First-principles data

Ag$_{2}$HgSiTe$_{4}$(100) (No. 121), d$_{slab}$ = 9.4 Å by rev-vdW-DF2 => electron affinity 4.78 eV
rock-salt ScN, neutral N vacancy ($\mathrm{V_{N}}$), 32-atom supercell, N-rich conditions by MACE-MPA-0 (machine-learned potential) => defect formation energy 3.31 eV
LaIrGe$_{3}$ (No. 107) by revPBE (remark: doubtful: it includes the strain energy of another functional's geometry) => energy of formation -0.65 eV per atom
ordered W$_{0.25}$Mo$_{0.75}$(100) (No. 12), d$_{slab}$ = 13.3 Å by r²SCAN (remark: doubtful) => density of states within about 0.2 eV of the Fermi level 0.678 states/eV per atom
Ga$_{2}$AsBi(11$\bar{2}$0) (No. 160), d$_{slab}$ = 4.2 Å by revPBE (remark: doubtful: it includes the strain energy of another functional's geometry) => surface energy 0.18 J/m²
RbFeMo$_{2}$O$_{8}$(10$\bar{1}$0) (No. 164), d$_{slab}$ = 14.6 Å by PBEsol+U (remark: doubtful) => electron affinity 4.20 eV
Hf$_{2}$TiS$_{6}$ (No. 12) by r2SCAN+D3(BJ) => hole mass (harmonic mean over directions) 0.688 m_e
Ti$_{2}$PtNiSi$_{2}$(100) (No. 31), d$_{slab}$ = 5.6 Å by PBEsol => surface energy 2.65 J/m²
ordered In$_{0.5}$Al$_{0.5}$N (No. 156) by PBE0@PBE => calculated band gap 2.54 eV [experiment: In0.5Al0.5N (alloy, wurtzite, P63mc): optical gap = 2.56 eV (film, sputtered on sapphire, degenerate n-type 10^20-10^21 cm-3, Burstein-Moss shifted)]
rock-salt InN(001), d$_{slab}$ = 9.3 Å by PBE => work function 4.14 eV
ZnSe, (110)-cut slab, around 10 Å in thickness by PBE+D3 => ionization potential 5.69 eV
BiSb$_{3}$Se$_{3}$Te$_{3}$ (No. 8), ultrathin sheet, thickness of 2 layers by LDA (remark: doubtful) => electron affinity 4.43 eV